DFT results

Task: estimate the HSE06 result for the (N<sub>O</sub>–H<sub>i</sub>) defect complex in m-ZrO<sub>2</sub> (charge +1, spin 1/2, on the O site with 3 Zr at a mean 2.09 Å, about C1 symmetry, nucleus: Zr with 6 O at 2.10 to 2.22 Å, 1 N at 2.22 Å and 1 H at 2.38 Å, 2.22 Å from the atom with the most spin) (remark: this charge is never the stable one; the isotropic part is numerically unsure by about 3 MHz; the isotropic part lacks core polarization).
Answer: smallest-magnitude principal value of the ⁹¹Zr hyperfine tensor 1.13 MHz, ⁹¹Zr hyperfine interaction tensor eigenvalue of second-largest magnitude 5.41 MHz and A(⁹¹Zr) principal value (largest in magnitude) 6.17 MHz